formula  symmetry  method  result
tetragonal Na2PdCl4  P4/ncc, no. 130  r2SCAN  electron mass (in the ab plane) 1.1 m_e; electron mass (along c) 5.6 m_e
FrTl(SO4)2  R-3  r2SCAN  electron mass (in the ab plane) 1.5 m_e; electron mass (along c) 2.5 m_e
monoclinic SnSb4Se7  P21/m, no. 11  r²SCAN+rVV10  electron mass (along b) 0.14 m_e; electron mass (at 21° from [10−1]) 0.47 m_e; electron mass (at 7° from [101]) 1.2 m_e
Ba6N3HCl2  P-3m1  r²SCAN+rVV10  electron mass (in the ab plane) 0.63 m_e; electron mass (along c) 0.92 m_e